At the rev-vdW-DF2 level, the band of the O-H stretch of OH bonded to Hf (2 modes per cell) at the reacting site before the step Mo(CO)6 → Mo(CO)5* + CO on hydroxyl-terminated monoclinic HfO2(-111) with 2.3 terminal and 2.3 bridged OH per nm² (computational cell 1.3 nm² in area) (remark: not checked against measurements) shows a surface-normal component of the infrared intensity per cell of 24 km/mol.